Crystal & Space group & System & Functional & Remark & Result \\
\hline
cubic Pb$_6$SiS$_8$ & F$\bar{4}$3m & - & MACE-MPA-0 (machine-learned potential) & without LO-TO splitting & highest-frequency Γ mode without LO–TO splitting 465 cm-1 \\
orthorhombic Ca$_2$SnO$_4$ & Pbam & under biaxial strain of +3% in the (001) plane, other dimensions fixed & HSE06+BSE & - & 589 nm refractive index with excitonic contributions included 2.039 \\
tetragonal ScCoC & P4$_2$/mmc & NSP calculation & r2SCAN-L & doubtful: it includes the strain energy of another functional's geometry & ΔE vs. the FM-initialized calculation 105.9 meV per Co atom \\
Ba2Pd3 & R-3m & - & MACE-MPA-0 (machine-learned potential) & - & enthalpy of formation -0.44 eV per atom \\